Calculated properties

## a-InGaZnO₄ obtained at a quenching rate of 3 K ps⁻¹, O atom (bonded to 1 Ga and 2 Zn; 3.93 Å from the defect) at an O vacancy holding two H (charge +2; as one H on metal and a hydroxyl; the missing O was bonded to 2 In and 1 Ga; nearest metals Ga at 1.9 Å, In at 2.0 Å, In at 2.3 Å, Ga at 3.3 Å and Zn at 3.6 Å)
r²SCAN results
remark: not checked against measurements; a learned potential made the glass; without the cell's charged background, about 0.2 eV higher per unit of positive charge; with the core hole its sign may differ
initial-state O 1s core-level binding energy shift relative to the O average in the defect-free film: -0.14 eV
change in the atom's initial-state O 1s binding energy on introducing the defect: 0.28 eV